DFT results

- a-In-Ga-O (cation ratio In:Ga = 2:1), Ga atom (bonded to 5 O; 3.98 Å from the defect) at an O vacancy (charge 0; the missing O was bonded to 3 In and 1 Ga; nearest metals In at 2.0 Å, In at 2.1 Å, In at 2.1 Å, Ga at 2.3 Å and Ga at 4.0 Å): r2SCAN (remark: not checked against measurements; a learned potential made the glass; it may ionize in a larger cell; with the core hole its sign may differ) initial-state gallium 1s core-electron binding energy minus its mean value in the film without defects -0.13 eV, ΔEB(Ga 1s, initial state) with respect to the same site in the defect-free cell 0.05 eV